Computed values

Within DFT-HSE06, iron palladium selenide (FePdSe4) in P21/c is found to have an energy of formation of -0.2 eV/atom.